Simulation summary

Compound & Space group & Case & Theory & Remark & Result \\
\hline
amorphous HfO$_{2}$ surface with an OH density of 6.7 nm⁻² & - & tetrakis(ethylmethylamido)hafnium adsorbed on a full inhibitor layer of aniline (bound by aniline + OH* → C6H6N* + H2O; 4.2 per nm²), A = 1.19 nm² per cell & transition-state theory on r2SCAN+rVV10 & not checked against measurements; crowded by its periodic images; one patch of a glass that a learned potential made; with estimated vibrations & base-10 logarithm of the rate constant for desorption of the intact molecule in s⁻¹ at 150 °C 11.9 \\
low-density amorphous InGaZnO$_{4}$ (5.53 g/cm³) & - & O atom (bonded to 3 In and 1 Zn; 2.50 Å from the defect) at an O vacancy (charge +2; the missing O was bonded to 3 In; nearest metals In at 2.3 Å, In at 2.4 Å, In at 3.0 Å, Ga at 3.5 Å and In at 3.6 Å) & r²SCAN & such values missed their lab check; a learned potential made the glass; includes a lasting rearrangement of the glass; the sign means little, as η is near 1 & ¹⁷O quadrupole coupling constant (C_Q) -1.71 MHz; EFG tensor asymmetry 0.95 \\
Br$_{2}$-induced oxidation in water of the Ge–S linkage in a GeH$_{2}$(OH)–SGeH$_{3}$ cluster representing GeS$_{2}$ & - & 3 more waters included explicitly, 1 mol dm⁻³ etchant, oxidation proceeds stepwise & r2SCAN-D4/SMD//B3LYP-D4 & this method missed its lab check; no saddle was found, so a constrained structure stands in for it; in ωB97M-V/SMD it lies below a neighboring minimum, so is no barrier from that side & first transition-state free energy referenced to the reactants at infinite separation (sulfur–bromine bond formation, 25 °C) 32.7 kJ mol⁻¹; Gibbs energy of the fourth transition state relative to the separated reactants (Br-Br breaks, 25 °C) -25.5 kJ/mol \\
one Al atom on free-standing monolayer h-BN with a single B vacancy whose 3 rim atoms are replaced by O & - & - & RPBE on r2SCAN+rVV10 geometries & not checked against measurements & cross-layer diffusion barrier starting at the landing site 1.34 eV \\
reaction RuCp2(g) + chd(g) → Ru(s) + C6H6(g) + 2 CpH(g) & - & chd: 1,3-cyclohexadiene & r2SCAN+rVV10//rev-vdW-DF2 & this method missed its lab check, putting depositions too far uphill & ZPE-uncorrected reaction energy (electronic energies only) 0.03 eV; reaction free energy ΔG(T = 200 °C, p$_{i}$ = 1 bar for each gas) -0.88 eV; reaction free energy ΔG(T = 300 °C, p$_{i}$ = 1 bar for each gas) -1.06 eV; reaction free energy ΔG(T = 400 °C, p$_{i}$ = 1 bar for each gas) -1.23 eV \\
gaseous SiF2ClBr & - & name: bromochlorodifluorosilane & binary-encounter-Bethe (BEB) theory on Hartree-Fock orbitals with an ωB97M-V threshold & not checked against measurements & electron-impact total ionization cross section (TICS) at 100 eV 9.97 Å²; electron-impact total ionization cross section (TICS) at 200 eV 8.20 Å²; electron-impact total ionization cross section (TICS) at 500 eV 4.96 Å²; electron-impact total ionization cross section (TICS) at 1000 eV 3.05 Å² \\
amorphous indium gallium zinc oxide with an atomic ratio of In:Ga:Zn = 2:1:1 & - & O atom (bonded to 3 In; 3.00 Å from the defect) at an O vacancy (charge +2; the missing O was bonded to 2 In, 1 Ga and 1 Zn; nearest metals In at 2.1 Å, Zn at 2.4 Å, Ga at 2.4 Å, In at 2.7 Å and In at 3.5 Å) & LAK on r2SCAN geometries & such values missed their lab check; a learned potential made the glass; the structure isn't a minimum in HSE06 & ¹⁷O quadrupole coupling constant (C_Q) 4.21 MHz \\
hexagonal La$_{2}$O$_{3}$ & P$\bar{3}$m1 & N-N pair (N$_\text{O}$–N$_\text{O}$), most stable geometry for each charge state & HSE06 & the pair may not be bound; not checked against measurements & formation energy change ΔE$_{form}$ at the VBM for defect charge -2 and a -1.5% hydrostatic change in cell volume 83 meV; formation energy change ΔE$_{form}$ at the VBM for defect charge -2 and a +1.5% hydrostatic change in cell volume -92 meV; formation energy at -2% (001) biaxial strain relative to the unstrained crystal, charge state -2, Fermi level at the valence band maximum 200 meV; formation energy at +2% (001) biaxial strain relative to the unstrained crystal, charge state -2, Fermi level at the valence band maximum -450 meV; ΔE$_{form}$ (-1% strain, uniaxial stress ∥ [100], q = -2, E$_{F}$ at VBM, most stable orientation) -47 meV; ΔE$_{form}$ (+1% strain, uniaxial stress ∥ [100], q = -2, E$_{F}$ at VBM, most stable orientation) -63 meV \\
gas-phase dissociative ionization e⁻ + Hf(NMe2)3(OEt) → Hf(NMe2)2(OEt) + NMe2⁺ + 2 e⁻ & - & - & r2SCAN-D4//ωB97X-D3(BJ) & not checked against measurements; a ground state's spin is unsure; the ion is taken intact, though it has a lower isomer & thermochemical reaction threshold ΔE(0 K) 12.43 eV \\
gas-phase RuCl₃Br fragmenting into RuCl₂Br and atomic chlorine & - & - & ωB97M-V//ωB97X-D3(BJ) & not checked against measurements; a ground state's spin is unsure & D_0 2.38 eV \\
gas-phase reaction GaMe2(OiPr) → GaMe(OiPr) + Me & - & - & PBE0-D3(BJ) & - & Ga-L bond length in the reactant (L = leaving ligand, bound through C) 1.953 Å; total bond order to the leaving ligand (Wiberg-Mayer analysis) 0.87; relaxed force constant of the bond that breaks 234 N/m; total Bader charge of the departing ligand in the reactant complex -0.40 e; electronic bond dissociation energy without fragment relaxation 354 kJ mol⁻¹ \\
Si dangling bond (backed by three N) with added Cl near the interface of SiO2 on Si3N4 & - & 6.8 Å from interface 1 on the amorphous Si$_{3}$N$_{4}$ side & r²SCAN & one site in one model; the site was built around H, so may be tight; a lower structure may be missing; not checked against measurements & energy released on binding a free Cl atom, with the defect in charge state +1 both before and after 0.60 eV; Cl binding energy with E$_{F}$ at the valence band edge of a-Si$_{3}$N$_{4}$ (free-atom reference, positive = bound) 0.82 eV; dissociation energy for release of a free Cl atom, E$_{F}$ at midgap of a-Si$_{3}$N$_{4}$ 2.60 eV; energy required to remove the Cl atom to a free atom, with the Fermi level at the CBM of amorphous Si$_{3}$N$_{4}$ 2.88 eV \\